First-principles data

Task: estimate the r2SCAN+rVV10 result for the reaction [C2H3O2]* + Ru(dmbd)(CO)3 → [C2H3O2]Ru(dmbd)(CO)2* + CO (Ru(dmbd)(CO)3 = tricarbonyl(2,3-dimethylbutadiene)ruthenium) at a full inhibitor layer of acetic acid (bound by AcOH + OH* → C2H3O2* + H2O; 3.4 per nm²) on amorphous SiO2 with 4.1 OH/nm² (1.45 nm² cell) (remark: an unconfirmed saddle; one patch of a glass that a learned potential made; the slab has a lower form).
Answer: qB(reacting O, TS) from Bader charge analysis -1.23 e, qB(reacting Ru, TS) from Bader charge analysis 0.86 e and qB(reacting C, TS) from Bader charge analysis 1.13 e

Task: estimate the r2SCAN+rVV10 result for the reaction Hf(NMe2)4 → HfC8H24N4(H)* (in which the surface's O-H bond parts, with what it took from the surface in brackets; Hf(NMe2)4 = tetrakis(dimethylamido)hafnium) at a full inhibitor layer of (dimethylamino)trimethylsilane (bound by SiMe3(NMe2) + H* → SiC3H9* + C2H7N; 2.5 per nm²) on amorphous HfO2 with 6.7 OH/nm² (1.19 nm² cell) (remark: one patch of a glass that a learned potential made).
Answer: qB(reacting O, TS) from Bader charge analysis -1.32 e, qB(reacting H, TS) from Bader charge analysis 0.57 e and qB(reacting N, TS) from Bader charge analysis -1.22 e

Q: What does r2SCAN+rVV10 give for the reaction O-H* + MoO2Cl2 → O-MoO2Cl* + HCl at a full inhibitor layer of tris(dimethylamino)(methyl)silane (bound by SiMe(NMe2)3 + H* → SiC5H15N2* + C2H7N; 1.8 per nm²) on amorphous Al2O3 with 7.2 OH/nm² (1.11 nm² cell) (remark: one patch of a glass that a learned potential made; other bonds change too; the slab has a lower form)?
A: The qB(reacting O, TS) from Bader charge analysis is -1.31 e, the qB(reacting H, TS) from Bader charge analysis is 0.50 e, the qB(reacting Mo, TS) from Bader charge analysis is 2.57 e and the qB(reacting Cl, TS) from Bader charge analysis is -0.54 e.

Task: estimate the r2SCAN+rVV10 result for the reaction [C4H7O]* + Ru(chd)(CO)3 → [C4H7O]Ru(chd)(CO)2* + CO (Ru(chd)(CO)3 = tricarbonyl(1,3-cyclohexadiene)ruthenium) at a full inhibitor layer of butanal (bound by butanal → C4H7O* + ½ H2; 3.8 per nm²), less one molecule per cell, on clean (0001) facet of Ru (1.57 nm² cell).
Answer: qB(reacting O, TS) from Bader charge analysis -1.14 e, qB(reacting Ru, TS) from Bader charge analysis 0.53 e and qB(reacting C, TS) from Bader charge analysis 1.16 e